Simulation summary

Crystal & Space group & Case & Theory & Minimum optical phonon frequency ω$_{min}$ at the Γ point (imaginary modes negative) [cm⁻¹] \\
\hline
monoclinic Ca$_{2}$Cd$_{3}$Se$_{4}$Te & #8 & uniaxial [100] strain of +1.5% & HSE06 hybrid DFT & 20.82 \\